When the reaction RuCp2* + O* → Ru(cyclo[CCHCHCHCH])(Cp)* + OH* on Ru(0001) precovered with 5.0 O per nm² (periodic surface cell of 1.59 square nanometres) is calculated with RPBE//rev-vdW-DF2 (remark: only an estimate, as no saddle converged), the activation barrier from the separately adsorbed reactants is 1.19 eV.